| Crystal | Space group | Case | Theory | Hole mass (harmonic mean over directions) [m_e] |
|---|---|---|---|---|
| H1 Nb1 S1 Se1 | R3m, no. 160 | [11-20] axis strained uniaxially by -4.5% | TM | 0.698 |